insertion channel of the gas-phase SiHCl + Pt(CH3)2(CO)2 reaction leading to Pt(SiHClCH3)(CH3)(CO)2; CCSD(T)//ωB97X-D3(BJ) (remark: the same calculation in ωB97M-V missed its lab check on transition metals' reaction enthalpies); Δ_rH(298 K) -285.1 kJ mol⁻¹
gas-phase dissociative ionization e⁻ + V(O)Et3 → V(O)Et2⁺ + C2H5 + 2 e⁻; r2SCAN-D4//ωB97X-D3(BJ) (remark: not checked against measurements); minimum energy thermochemically required for the reaction at 0 K 8.88 eV
gas-phase adduct of Ta(CH3)3Cl2 with CH3SH preceding protonolysis to Ta(CH3S)(CH3)2Cl2 and CH4, spin multiplicity 1; ωB97X-D3(BJ); r(Ta–C) of the scissile bond 2.18 angstrom; Ta-C MBO (bond broken on reaction) 1.06; r(H–S) of the scissile bond 1.34 angstrom; H-S MBO (bond broken on reaction) 0.95; Ta-S bond distance (bond that forms during the reaction) 2.79 angstrom; tantalum-sulfur bond order from Mayer analysis for the bond that the reaction forms 0.39
bare α-Al2O3(1-102), etch step (*Cl)2(*O)2AlCl → the surface without it + AlCl3(g) (AlCl3 leaving; once the site has reacted with 3 HCl), 1.22 nm² cell; r2SCAN+rVV10 (remark: the saddle covers only part of the step); ΔZPE for the barrier (transition state minus initial state) 0.00 eV
reaction Ir(hfac)(CO)2* → Ir(CO)2* + hfac* on Ir(211) precovered with 7.7 O per nm², 1.82 nm² cell, hfac: hexafluoroacetylacetonate; harmonic transition-state theory on RPBE//rev-vdW-DF2 (remark: may be too fast, as any rise to the separated fragments isn't counted; the reactant is unbound in this method, so this means little); base-10 logarithm of the forward reaction rate constant in s⁻¹ at 200 °C 1.5; base-10 logarithm of the forward reaction rate constant in s⁻¹ at 300 °C 3.6; base-10 logarithm of the forward reaction rate constant in s⁻¹ at 400 °C 5.1
a regular Si-Si bond with added OH near the interface of Si4O5N2 on Si(001), 1.0 Å into the Si from interface 1; HISS (remark: one site in one model; a lower structure may be missing; its rebonding leaves an atom further out short of a bond; the defect moves or rebonds away from this site; not checked against measurements); OH binding energy (positive = bound) vs. the free radical, charge state 0 before and after 2.85 eV
orthorhombic Cu3Al (Pmmn), free-standing (100) nanofilm (thickness 0.84 nm), 4-layer slab, cell setting with a shorter than b; RPBE on rescaled r2SCAN geometries (remark: not checked against measurements); energy ΔE above the bulk crystalline phase (T = 0 K) 0.208 eV atom⁻¹; excess energy per unit nominal surface area at 0 K 1.11 J m⁻²
fluorinated wurtzite ZnO(10-10) with 11.9 F per nm², surface Zn atom (bonded to 2 O and F, and to 2 Cl of the adsorbate; 1.5 Å below the adsorbate-free surface's top heavy atom) beside reacted ZrCl4 (split into Cl3F2Zr (with F2 from the slab, on O and Zn) and Cl (on Zn)), adsorbed at an areal density of 0.75/nm²; r2SCAN ΔSCF on r2SCAN+rVV10 geometries (remark: its lab check passed, but had no case like this; the surface is metastable, as it has a lower form; its calibration, in a metal, may not carry over; other products may be lower); Zn 2p3/2 BE (vs. E_vac of the adsorbate-free surface, one-point calibration to experiment) 1028.90 eV
clean (111) surface of Cu, reaction NMe2* → NMe* + CH3* (ligand's decomposition on a metal; following HNMe2 → NMe2* + H), A = 0.88 nm² per surface cell; transition-state theory on r2SCAN+rVV10 (remark: not checked against measurements); log10[k(100 °C)/s⁻¹] -9.8; log10[k(200 °C)/s⁻¹] -4.9; log10[k(300 °C)/s⁻¹] -1.7; log10[k(400 °C)/s⁻¹] 0.5
wurtzite GaN, arsenic–phosphorus complex (AsN–PN), charge +1, spin 1/2, about C1 symmetry, nucleus: Ga with 3 N at 1.92 Å and 1 As at 2.35 Å, 2.35 Å from the atom with the most spin; HSE06 hybrid DFT (remark: the isotropic part lacks core polarization); ⁶⁹Ga isotropic hyperfine coupling 72.0 MHz; ⁶⁹Ga anisotropic hyperfine parameter b (A∥ = a + 2b) 27.7 MHz
outward diffusion of B at the Sc-terminated ScSi(010) surface, axes c < a < b, 1.7 B atoms/nm², from its most stable site up to 2.15 Å deep to that on the surface; RPBE on rescaled rev-vdW-DF2 geometries (remark: not checked against measurements; run without spin, though it may be magnetic; metastable, as a structure with a displaced host atom lies over 1 eV lower); overall classical barrier height (ZPE excluded) 0.37 eV
the aqueous conversion of [Sc(C6H5O2)(H2O)6]²⁺ (pentagonal bipyramidal, singlet, ligand bound by 1 phenolic O, protonated at phenolic O) to [Sc(C6H5O2)(H2O)5]²⁺ (octahedral, singlet, ligand bound by 1 phenolic O, protonated at phenolic O), balanced by liquid water; ligand, in any protonation state: catecholate; ωB97M-V/SMD//B3LYP-D4 with 12 explicit outer waters and a learned potential's vibrations (remark: not checked against measurements; unsure by about 10 kJ/mol); standard Gibbs energy change at 25 °C 4.0 kJ mol⁻¹